Crystal  System  Theory  Remark  Weakening of adsorption relative to the clean surface (positive if weaker) [eV]
NH2NH adsorbed on Rh(111) precovered with 1.9 acac per nm²  1.57 nm² cell, acac: acetylacetonate  optB88-vdW//rev-vdW-DF2  the same calculation in rev-vdW-DF2 missed its lab check on clean surfaces; the clean surface's cell may differ in width  -0.10
IrF6 adsorbed on Ir(111) precovered with 15.5 Zn per nm²  1.03 nm² cell  rev-vdW-DF2  this method missed its lab check on clean surfaces; it binds differently on the clean surface  -1.27
NH3 adsorbed on the Ru(0001) surface with 1.9 preadsorbed EtCp ligands per nm²  1.59 nm² surface supercell  optB88-vdW//rev-vdW-DF2  the same calculation in rev-vdW-DF2 missed its lab check on clean surfaces; the clean surface's cell may differ in width  0.37
H2 adsorbed on Mo(110) precovered with 10.7 O per nm²  1.12 nm² cell  optB88-vdW//rev-vdW-DF2  the same calculation in rev-vdW-DF2 missed its lab check on clean surfaces; it may split as it lands; the layer has a lower arrangement that the search missed  0.16
Al(CH3)3 adsorbed on Al/Ni-terminated NiAl(110) precovered with 1.2 iPr-amd per nm²  1.64 nm² cell, iPr-amd: N,N'-diisopropylacetamidinate  rev-vdW-DF2  this method missed its lab check on clean surfaces; the clean surface's cell may differ in width  0.39